Computed values

PBE predicts that InGa2AlP4 (indium gallium aluminum phosphide) in Cm has a density ρ of 3.791 g/cc, a mean nearest-neighbor separation of 2.404 Å, a lattice parameter a of 14.74 Å, a unit-cell edge length b of 3.962 Å, a c of 6.859 Å and a cell angle beta (conventional cell) of 117.6 degrees.
PBE gives hexagonal WSi2 in P6422 a density ρ of 9.757 g/cc, a mean nearest-neighbor separation of 2.579 Å, a lattice parameter a of 4.614 Å, a c of 6.646 Å and an avg. NN distance at the Si site (10 neighbors) of 2.631 Å. In experiments on it, the density is 10.12 g/cm³ (CrSi2 type (C40), X-ray density) and a = 4.614, c = 6.414 Å (hexagonal).
PBEsol predicts that rocksalt SiC in Fm-3m (+3% (001) biaxial strain) has a density ρ of 3.903 g/cc, a mean nearest-neighbor separation of 1.973 Å, a shortest center-to-vertex distance in the Si coordination polyhedron of 1.973 Å, a longest Si bond length in the first coordination shell of 2.079 Å and an out-of-plane strain normal to (001) of -2.234 %. Experiment gives unstrained SiC (alpha, wurtzite, P63mc) a density of 3.21 g/cm³ (300 K).
PBE gives ordered Mo0.2W0.8 in C2/m a density ρ of 17.15 g/cc, a mean nearest-neighbor separation of 2.753 Å, a lattice parameter a of 13.12 Å, a unit-cell edge length b of 4.496 Å, a c of 2.755 Å and a cell angle beta (conventional cell) of 98.02 degrees.